| formula | space group | functional | remark | ΔH_mix relative to NbO (Pm-3m) and NbN (Pm-3m) [meV atom⁻¹] |
|---|---|---|---|---|
| Nb3O2N | P4/mmm, No. 123 | RPA@r²SCAN | - | -104.6 |
| Nb3ON2 | P4/mmm | rev-vdW-DF2 | doubtful: it includes the strain energy of another functional's geometry | -82.30 |